Computed values

| Formula | Space group | Method | Result |
|---|---|---|---|
| LaIrTe | No. 216 | r2SCAN | density 9.84 g/cm³; energy above competing phases 343 meV/atom; cohesive energy 5.40 eV/atom |
| sulvanite-type Cu3NbS4 | - | PBE | formation energy -0.6 eV per atom |